Computed values

Crystal  Symmetry  System  Functional  Remark  Result
Ge<sub>3</sub>SiW<sub>2</sub>  Amm2  -  HSE06  -  formation energy -0.03 eV/atom
AuCu<sub>5</sub>  C2/m  -  PET-MAD-S 1.6 (machine-learned potential)  -  lowest optical-branch frequency at the BZ center (negative for an imaginary mode) 89.43 1/cm
Ta4Nb2C3  P31m  -  HSE06  -  atomic volume 13.8 Å³/atom
ScIn2AlN4  R-3m  at 2 GPa  MGGAC  -  calculated smallest direct gap 2.721 eV
GeTi  P-6m2  -  r2SCAN+rVV10  -  electronic DOS in a window of about ±0.2 eV centered on the Fermi energy 0.448 states/eV per atom; spin polarization near the Fermi level 80.50 %; highest spin moment of any atom 0.958 Bohr magnetons
MnBeZn2O4  I-42m  -  MS0  doubtful: it includes the strain energy of another functional's geometry  formation energy -1.88 eV/atom
AsAuO<sub>2</sub>  P2<sub>1</sub>/m  -  PBEsol  -  lattice parameter a 6.118 Å; unit-cell parameter b 3.061 Å; unit cell dimension c 6.648 Å; density ρ 8.719 g/cm^3; mean nearest-neighbour distance 1.919 Å; β (conventional cell) 111.6 deg
monoclinic LiK<sub>2</sub>Rb<sub>2</sub>F<sub>5</sub>  C2/m  -  HSE06+BSE  -  binding energy E<sub>b</sub> of the lowest-energy direct exciton 1.362 eV; lowest optically allowed excitonic transition energy 6.399 eV; refractive index at 589 nm including excitonic effects 1.483
CaCu2SiO4  I-42m  -  evGW0@r2SCAN  doubtful: differences from other cells or methods may come from unequal k-meshes, smearings or other settings  calculated smallest direct gap 2.270 eV
MoW<sub>3</sub>Zr<sub>6</sub>  Amm2  -  PBEsol  -  compression modulus 133 GPa
RhTa  P4/mmm  -  HSE06  -  atomic volume 15.5 Å³/atom
Ba<sub>2</sub>LaO<sub>6</sub>Ru  P-1  +1% equibiaxial strain in (100)  r2SCAN  not the ground state; without LO-TO splitting  highest Γ-point phonon frequency 731 1/cm
C<sub>4</sub>GeHfTi<sub>2</sub>  P3m1  -  r2SCAN  -  density ρ 6.086 g/cm^3; mean nearest-neighbour distance 2.026 Å; lattice parameter a 3.414 Å; unit cell dimension c 10.67 Å; average of the 4 shortest interatomic distances from the Ge site 2.035 Å
Zn3STe2  Cc  -  PET-OMAD-S (machine-learned potential)  -  elastic Debye temperature θ<sub>D</sub> 254.0 K
Br<sub>4</sub>CsCu<sub>2</sub>Li  I222  uniaxial strain ∥ [100]: +0.5%  r2SCAN  without LO-TO splitting  highest Γ-point phonon frequency 306 1/cm
ScNbCo4  F-43m  -1% biaxial strain in the (110) plane  HSE06  -  atomic volume 12.4 Å³/atom